DFT results

We ran SevenNet-l3i5+D3(BJ) (machine-learned potential) on LaIBr$_2$ (space group Cmc2$_1$) and found that its G$_{Hill}$ is 11.49 GPa, its Young's modulus (Voigt–Reuss–Hill average) is 29.31 GPa, its frequency of the highest optical mode at Γ in the computed cell is 152.7 1/cm, its mixing energy relative to LaI$_3$ and LaBr$_3$ in the Cmcm structure is 11.47 meV per atom and its ν (Hill average) is 0.275.

We ran MACE-MPA-0 (machine-learned potential) on Ti$_2$TaW$_3$ (space group P3m1) and found that its G$_{Hill}$ is 75.64 GPa, its Young's modulus (Voigt–Reuss–Hill average) is 203.2 GPa, its elastic constant C$_{11}$ is 313.4 GPa, its elastic constant C$_{12}$ is 167.5 GPa, its elastic constant C$_{13}$ is 170.7 GPa and its elastic constant C$_{33}$ is 304.4 GPa.

We ran MACE-MPA-0 (machine-learned potential) on Ba2Ag2SnAs (space group P-6m2) and found that its G$_{Hill}$ is 18.51 GPa, its Young's modulus (Voigt–Reuss–Hill average) is 46.72 GPa, its elastic constant C$_{11}$ is 64.04 GPa, its elastic constant C$_{12}$ is 28.67 GPa, its elastic constant C$_{13}$ is 19.21 GPa and its elastic constant C$_{33}$ is 42.40 GPa.

We ran PET-OMAD-S (machine-learned potential) on PbGe$_3$Si$_6$ (space group Imm2) and found that its G$_{Hill}$ is 33.98 GPa, its Young's modulus (Voigt–Reuss–Hill average) is 87.90 GPa, its ν (Hill average) is 0.293, its polycrystalline longitudinal sound velocity is 5.143 km s⁻¹, its polycrystalline transverse sound velocity is 2.781 km s⁻¹ and its Debye temperature (elastic) is 327.6 K.

We ran PET-OMat-S (machine-learned potential) on LuOs2Al2B (space group P4/mmm) and found that its G$_{Hill}$ is 88.83 GPa, its Young's modulus (Voigt–Reuss–Hill average) is 224.9 GPa, its elastic constant C$_{11}$ is 397.1 GPa, its elastic constant C$_{12}$ is 76.17 GPa, its elastic constant C$_{13}$ is 62.90 GPa and its elastic constant C$_{33}$ is 269.5 GPa.

When WPt$_5$Al$_4$ (space group P4/mmm) is calculated with SevenNet-l3i5 (machine-learned potential), the G$_{Hill}$ is 31.43 GPa, the Young's modulus (Voigt–Reuss–Hill average) is 89.12 GPa, the elastic constant C$_{11}$ is 236.3 GPa, the elastic constant C$_{12}$ is 182.8 GPa, the elastic constant C$_{13}$ is 144.3 GPa and the elastic constant C$_{33}$ is 222.1 GPa.

When ordered Ca$_4$Sn$_{0.5}$Ge$_{0.5}$P (space group I4/mmm) is calculated with MACE-MPA-0 (machine-learned potential), the G$_{Hill}$ is 17.12 GPa, the Young's modulus (Voigt–Reuss–Hill average) is 44.43 GPa, the frequency of the highest optical mode at Γ in the computed cell is 190.9 1/cm, the mixing energy relative to Ca$_4$GeP and Ca$_4$SnP in the P4/mmm structure is 4.635 meV per atom, the ν (Hill average) is 0.298 and the polycrystalline longitudinal sound velocity is 4.733 km s⁻¹.

We ran PET-OMAD-S (machine-learned potential) on Ba$_2$SrGa$_3$ (space group P$\bar{1}$) and found that its G$_{Hill}$ is 12.69 GPa, its Young's modulus (Voigt–Reuss–Hill average) is 31.96 GPa, its frequency of the highest optical mode at Γ in the computed cell is 218.0 1/cm, its mixing energy relative to BaGa and SrGa in the R$\bar{3}$m structure is -1.633 meV per atom, its ν (Hill average) is 0.259 and its polycrystalline longitudinal sound velocity is 2.998 km s⁻¹.

We ran MACE-MPA-0+D3(BJ) (machine-learned potential) on Ba$_2$Sr$_2$O$_3$ (space group Cmm2) and found that its G$_{Hill}$ is 8.87 GPa, its Young's modulus (Voigt–Reuss–Hill average) is 24.04 GPa, its frequency of the highest optical mode at Γ in the computed cell is 345.8 1/cm, its mixing energy relative to Ba$_4$O$_3$ and Sr$_4$O$_3$ in the P$\bar{4}$3m structure is 1.337 meV per atom, its ν (Hill average) is 0.356 and its polycrystalline longitudinal sound velocity is 3.118 km s⁻¹.

When CsLi2As (space group R-3m) is calculated with MACE-MPA-0 (machine-learned potential), the G$_{Hill}$ is 15.29 GPa, the Young's modulus (Voigt–Reuss–Hill average) is 37.42 GPa, the elastic constant C$_{11}$ is 68.74 GPa, the elastic constant C$_{12}$ is 13.45 GPa, the elastic constant C$_{13}$ is -0.04 GPa and the elastic constant C$_{33}$ is 46.32 GPa.

We ran DFT-PBEsol on In$_2$GaBSb$_2$As$_2$ (space group Pmm2) and found that its G$_{Hill}$ is 28.18 GPa, its Young's modulus (Voigt–Reuss–Hill average) is 72.96 GPa, its ν (Hill average) is 0.295, its empirically predicted hardness H$_V$ is 4.255 GPa, its polycrystalline longitudinal sound velocity is 4.104 km s⁻¹ and its polycrystalline transverse sound velocity is 2.215 km s⁻¹.

When LaCu$_3$B (space group Pm$\bar{3}$m) is calculated with PET-OMAD-S (machine-learned potential), the G$_{Hill}$ is 16.71 GPa, the Young's modulus (Voigt–Reuss–Hill average) is 47.67 GPa, the elastic constant C$_{11}$ is 184.0 GPa, the elastic constant C$_{12}$ is 69.23 GPa, the elastic constant C$_{44}$ is 4.81 GPa and the ν (Hill average) is 0.426.